Computed values

Crystal  Space group  Functional  Volume [Å³/atom]
CaLa$_{12}$Ni$_{6}$  Im$\bar{3}$  DFT (r2SCAN)  29.6